Crystal & Space group & Method & Remark & Highest phonon wavenumber at q = 0 (without LO–TO splitting) [cm^-1] \\
\hline
Cu$_2$STe & #156 & PET-OMAD-S (machine-learned potential) & without LO-TO splitting & 344 \\